DFT results

Task: estimate the LAK on r2SCAN geometries result for a Zn atom (bonded to 4 O; 3.07 Å from the defect) at interstitial H (charge -1; as a hydroxyl; nearest metals Ga at 2.4 Å, In at 2.6 Å, Ga at 2.7 Å, Ga at 2.9 Å and Zn at 3.1 Å) in a-InGaZnO4 cooled at a rate of 3 × 10¹² K/s (remark: such values missed their lab check; a learned potential made the glass; metals trap two of the electrons, and in HSE06 such forms are almost never as stable as charge +1).
Answer: zinc-67 quadrupolar coupling C_Q 16.5 MHz